Calculated properties

[HSE06 fit to orders, Monte Carlo] MnO (R-3m), transition: Néel (remark: from a model that lacks a coupling along its rows): Néel temperature TN from a fit to HSE06 energies of magnetic orderings = 143 K [measured: MnO (NaCl type, Fm-3m): Néel temperature = 117.8 K (specific heat)]
[r2SCAN] ZrMnAs2 (01-12) surface (P-3m1): surface energy σ = 0.6 J/m2
[PBEsol+DMFT at 600 K with U = 5.5 eV and a fixed double counting, paramagnetic] K2NiP (Cmcm), u: 5.5, double counting: fixed, kelvin: 600: PM-state E_gap (DMFT) = 0.0 eV, mass renormalisation factor within DMFT = 1.96, coefficient of the T-linear electronic heat capacity per formula unit in DMFT = 15.2 mJ/(mol K²), largest PM-state long-lived site magnetic moment along one axis calculated with DMFT = 0.50 μB, largest single-axis instantaneous local moment from dynamical mean-field theory = 1.04 μB
[r2SCAN] Sc6Ni12Cu6Ga14Ge (Pm-3), plane: (1 1 0), along: 0 0 1: ideal shear strength = 11.5 GPa, critical shear strain γc at peak stress = 20 %